First-principles data

nickel rhodium silicide NiRhSi4 (P4/mmm, no. 123) by HSE06 hybrid DFT (remark: doubtful: it includes the strain energy of another functional's geometry) → energy of mixing from NiSi2 and RhSi2 in the Fm-3m structure -39.97 meV/atom